Calculated properties

r2SCAN predicts that MgSb2 (I4122) has an enthalpy of formation of -0.3 eV atom⁻¹.
r2SCAN predicts that Mo2IrB2 (Pnnm) has an enthalpy of formation of -0.4 eV atom⁻¹.
r2SCAN+rVV10 predicts that GaPSe2S2 (P222) has an enthalpy of formation of -0.4 eV atom⁻¹.
r2SCAN gives Mn24Fe5 (Fmm2) an enthalpy of formation of 0.1 eV atom⁻¹.
r2SCAN+U predicts that ScV3O9 (C2/c) has an enthalpy of formation of -2.7 eV atom⁻¹.
rev-vdW-DF2 predicts that CaAs (P-62m) has an enthalpy of formation of -1.2 eV atom⁻¹.
r2SCAN gives HfZrP (Pnma) an enthalpy of formation of -1.1 eV atom⁻¹.
r2SCAN predicts that Na3Ca2Cl7 (Cmc21) has an enthalpy of formation of -2.4 eV atom⁻¹.